r2SCAN predicts that monoclinic hafnium pyrophosphate in P2₁/c has an electron density of states mass of 1.6 m_e, an effective density of conduction states at 300 K of 5.3e+19 per cm³, a distance to the next conduction band of 0.01 eV, a hole mass of 4.3 m_e, a hole density of states mass of 6.1 m_e and an effective density of valence states at 300 K of 3.8e+20 per cm³.

r2SCAN predicts that orthorhombic FeAsP in Pmn2₁ has an electron density of states mass of 2.2 m_e, an effective density of conduction states at 300 K of 8.3e+19 per cm³, a distance to the next conduction band of 0.32 eV, a hole mass of 1.5 m_e, a hole density of states mass of 2.4 m_e and an effective density of valence states at 300 K of 9.5e+19 per cm³.